WOCl<sub>4</sub> adsorbed on the clean Ru(0001) surface, coverage 0.99 per nm², reacted: split into WOCl3 (on Ru) and Cl (on Ru), 1 W-Cl bond opened
functional: r²SCAN+rVV10
QTAIM net charge on the adsorbate's original atoms: -1.10 e
adsorbate-induced work function change: 0.02 eV